Computed values

NiSi3P4 (space group I-42m)
functional: r²SCAN
static dielectric constant: 18.7